Computed values

We ran DFT-PBEsol on the (10-11) surface of Po (space group R-3m) (13.1 Å film) and found that its surface energy is 0.24 J m-2.
We ran DFT-PBEsol on the (100) face of TaNb5W2 (space group I4/mmm) (slab thickness = 4.6 Å) and found that its surface energy is 2.68 J m-2.